Calculated properties

Crystal	Case	Functional	Remark	Solute segregation energy from its most stable site in bulk Mo to the most favourable segregation site (negative for exothermic segregation) [eV]
Sc in the Σ11 (332) symmetric grain boundary with a [1-10] tilt axis in bcc Mo	1.07 solutes per nm² of boundary	DFT-r2SCAN	this method missed its lab check	-0.55